Calculated properties

Crystal; System; Method; Remark; Result
a-InGaZnO (In:Ga:Zn = 3:1:1) with one O atom replaced by F; site average; HSE06 (relaxed in HSE06); "a learned potential made the glass; not checked against measurements; a lower hop is often missed; one hop doesn't show how mobile it is"; minimum hopping barrier Eb of F in charge state +1 1.49 eV
single H trapped at an O vacancy in amorphous In–Ga–O with an In:Ga cation ratio of 2:1; averaged over 9 sites with In2Ga1 surroundings; DFT-HSE06; "a learned potential made the glass; not checked against measurements; in r2SCAN it would probably ionise first at some sites"; lowest elementary-step barrier for H leaving a metal to become a hydroxyl, charge +1 1.07 eV
O vacancy in a-SnO2; site average; DFT-HSE06; "a learned potential made the glass; not checked against measurements"; lowest vacancy hopping barrier for a single hop in the +2 charge state 0.79 eV
H interstitial in amorphous In-Si-Zn-O (In:Si:Zn = 3:1:2); averaged over 6 sites with In1Zn1 surroundings; DFT-HSE06; "a learned potential made the glass; not checked against measurements; in r2SCAN it would probably ionise first at some sites; a larger cell would probably lower r2SCAN's barrier at some sites"; lowest elementary-step barrier for H leaving a metal to become a hydroxyl, charge -1 1.19 eV
interstitial N2 in amorphous Ga-Zn-O (Ga:Zn = 1:1); average over sites adjacent to voids; DD-PBE0; "a learned potential made the glass; not checked against measurements; a lower hop is often missed; one hop doesn't show how mobile it is"; lowest single-hop migration barrier of N2 in charge state 0 1.55 eV
an O vacancy holding one H in amorphous In-Mg oxide (In:Mg = 5:1); mean over sites; DFT-HSE06; "a learned potential made the glass; not checked against measurements"; lowest elementary-step barrier for H leaving a metal to become a hydroxyl, charge +1 1.12 eV
O2 molecule at an interstitial site in amorphous InGaZnO with an In:Ga:Zn ratio of 2:1:2; average over sites adjacent to voids; DFT-HSE06; "a learned potential made the glass; not checked against measurements; it may sooner change its charge at most sites; a lower hop is often missed; one hop doesn't show how mobile it is; the sites that gave a value needn't be typical"; lowest single-hop migration barrier of O2 in charge state 0 1.31 eV
Cl-for-O substitution in amorphous In-Ga oxide with 3 In to every 1 Ga; site average; HISS; "a learned potential made the glass; not checked against measurements; a lower hop is often missed; one hop doesn't show how mobile it is"; minimum hopping barrier Eb of Cl in charge state +1 1.35 eV
interstitial O2 in amorphous In-Ga-O (In:Ga = 1:5); average over sites adjacent to voids; DFT-HSE06; "a learned potential made the glass; not checked against measurements; only 4 of 8 sites gave a value; it may sooner change its charge at most sites; a lower hop is often missed; one hop doesn't show how mobile it is; the sites that gave a value needn't be typical"; lowest single-hop migration barrier of O2 in charge state 0 2.06 eV
V_O defect in amorphous Ga-Zn oxide, Ga/Zn = 2/1; averaged over 3 sites whose O site has 2 Ga and 2 Zn neighbours; DFT-HSE06; "a learned potential made the glass; not checked against measurements; in r2SCAN it would probably ionise first at most sites; a larger cell would probably lower r2SCAN's barrier at some sites"; lowest vacancy hopping barrier for a single hop in the 0 charge state 2.11 eV
F on O's site in amorphous InGaZnO4 (cooled at 270 K/ps); mean over sites; DFT-r2SCAN; "a learned potential made the glass; not checked against measurements; a lower hop is often missed; one hop doesn't show how mobile it is"; minimum hopping barrier Eb of F in charge state +1 1.29 eV
interstitial H in amorphous In-Ga-Zn oxide (In:Ga:Zn = 2:3:1); mean over 4 sites with 3 In around the hydroxyl's O; DFT-HSE06; "a learned potential made the glass; not checked against measurements"; lowest single-step proton hopping barrier between O atoms, charge state +1 0.68 eV
H_i in a-In-W-O (In:W = 14:1); site average; DFT-HSE06; "a learned potential made the glass; not checked against measurements; in r2SCAN it would probably ionise first at most sites"; minimum one-step diffusion barrier for H hopping between metal neighbors in the -1 charge state 0.93 eV
an interstitial H2 molecule in amorphous In-Ga-Zn oxide (In:Ga:Zn = 4:2:3); mean over sites beside voids; HISS; "a learned potential made the glass; not checked against measurements"; lowest single-hop migration barrier of H2 in charge state 0 1.35 eV
O-vacancy defect in a-In-Ga-Zn-O of metal composition In:Ga:Zn = 1:4:1 (atomic); site average; HISS; "a learned potential made the glass; not checked against measurements"; lowest vacancy hopping barrier for a single hop in the +2 charge state 0.72 eV
an interstitial H2 molecule in amorphous In-Ga-Zn oxide (In:Ga:Zn = 3:2:1); mean over sites beside voids; DFT-r2SCAN; "a learned potential made the glass; not checked against measurements"; lowest single-hop migration barrier of H2 in charge state 0 0.94 eV
N2 molecule at an interstitial site in amorphous InGaZnO with an In:Ga:Zn ratio of 4:1:1; average over sites adjacent to voids; HSE06 (relaxed in HSE06); "a learned potential made the glass; not checked against measurements; a lower hop is often missed; one hop doesn't show how mobile it is"; lowest single-hop migration barrier of N2 in charge state 0 1.92 eV
a-InGaZnO (In:Ga:Zn = 2:2:1) with one O atom replaced by F; site average; HSE06 (relaxed in HSE06); "a learned potential made the glass; not checked against measurements; a lower hop is often missed; one hop doesn't show how mobile it is"; minimum hopping barrier Eb of F in charge state +1 1.66 eV
F_i in a-In-Ga-O (In:Ga = 1:2); mean over 3 sites with 2 Ga around the defect's anion; DFT-HSE06; "a learned potential made the glass; not checked against measurements; a lower hop is often missed; one hop doesn't show how mobile it is"; minimum hopping barrier Eb of F in charge state -1 0.76 eV
a-InGaZnO (In:Ga:Zn = 10:1:1) with one O atom replaced by Cl; site average; DD-PBE0; "a learned potential made the glass; not checked against measurements; a lower hop is often missed; one hop doesn't show how mobile it is"; minimum hopping barrier Eb of Cl in charge state +1 1.62 eV
H interstitial in amorphous In-Ga-Zn-O (In:Ga:Zn = 5:1:6); mean over 5 sites with 3 In around the hydroxyl's O; DFT-HSE06; "a learned potential made the glass; not checked against measurements"; lowest single-step proton hopping barrier between O atoms, charge state +1 0.61 eV
an O vacancy holding one H in amorphous Al-Sn-Zn oxide (Al:Sn:Zn = 1:2:4); mean over sites; DD-PBE0; "a learned potential made the glass; not checked against measurements"; "lowest elementary-step barrier for H leaving a metal to become a hydroxyl, charge +1 1.32 eV; minimum one-step diffusion barrier for H hopping between metal neighbors in the +1 charge state 1.61 eV"
V_OH defect (one H inside an O vacancy) in a-In-Al-Zn-O with In:Al:Zn = 3:1:2; site average; DD-PBE0; "a learned potential made the glass; not checked against measurements; in r2SCAN it would probably ionise first at some sites"; "minimum one-step diffusion barrier for H hopping between metal neighbors in the +1 charge state 1.36 eV; lowest elementary-step barrier for H leaving a metal to become a hydroxyl, charge +1 1.04 eV"
Cl on O's site in amorphous In-Ga-Zn oxide (In:Ga:Zn = 2:1:1); mean over sites; HISS; "a learned potential made the glass; not checked against measurements; a lower hop is often missed; one hop doesn't show how mobile it is"; minimum hopping barrier Eb of Cl in charge state +1 1.80 eV
H interstitial in amorphous In-Sn-Zn-O (In:Sn:Zn = 1:1:1); site average; DFT-HSE06; "a learned potential made the glass; not checked against measurements"; lowest single-step proton hopping barrier between O atoms, charge state +1 0.70 eV
interstitial O in amorphous In-Ga-Zn oxide (In:Ga:Zn = 1:2:1); mean over sites; DFT-r2SCAN; "a learned potential made the glass; not checked against measurements; it may sooner change its charge at some sites; a lower hop is often missed"; lowest single-hop barrier (charge -2, the spare oxide ion moves on) 0.85 eV